Simulation summary

formula & case & functional & remark & result \\
\hline
free-standing (111) slab of polar orthorhombic (Pca21) Hf$_{0.5}$Zr$_{0.5}$O$_2$ with 5 cation layers & polar axis: c, cation order: alternating Hf/Zr planes, biaxial strain: +1.5%, adsorbates: none & r²SCAN+rVV10 & not checked against measurements & polar displacement in the film's middle as a share of the bulk's (along the bulk's direction) 77 %; polar displacement of the cations relative to the anions in the film's middle (in-plane magnitude) 0.212 Å; polar displacement of the cations relative to the anions in the film's middle (toward the positive face) 0.057 Å \\
isolated HfO$_2$(010) slab of 6 cation layers cleaved from the bulk polar orthorhombic Pmn21 phase & pristine surface, indexed using lattice parameters 3.4, 5.1 and 3.8 Å & r²SCAN+rVV10 & not checked against measurements & polar displacement in the film's middle as a share of the bulk's (along the bulk's direction) 92 %; polar displacement of the cations relative to the anions in the film's middle (in-plane magnitude) 0.289 Å; polar displacement of the cations relative to the anions in the film's middle (out-of-plane magnitude) 0.000 Å \\
free-standing (111) slab of polar orthorhombic (Pca21) ZrO$_2$ with 5 cation layers & P along c, 1 Cl⁻ added to the P+ surface and 1 H⁺ to the P− surface per 46 Å² & r²SCAN+rVV10 & not checked against measurements & polar displacement in the film's middle as a share of the bulk's (along the bulk's direction) 103 %; polar displacement of the cations relative to the anions in the film's middle (in-plane magnitude) 0.237 Å; polar displacement of the cations relative to the anions in the film's middle (toward the positive face) 0.181 Å \\